First-principles data

4H-SiC (space group P63mc), Al on Si's site next to Al on Si's site, 4H polytype, charge -1, spin 1/2, on the hexagonal site of Si and the hexagonal site of Si, about Cs symmetry, nucleus: C with 3 Si at 1.85 to 1.87 Å and 1 Al at 2.01 Å, 3.14 Å from the atom with the most spin, mean of 2 alike; HSE06 hybrid DFT; smallest-magnitude principal value of the ¹³C hyperfine tensor 2.10 MHz; intermediate-magnitude principal value of the ¹³C hyperfine tensor 2.19 MHz; largest-magnitude principal component of the carbon-13 HFC tensor 51.2 MHz; part of the ¹³C hyperfine constant a_iso due to core-electron spin polarization -18.8 MHz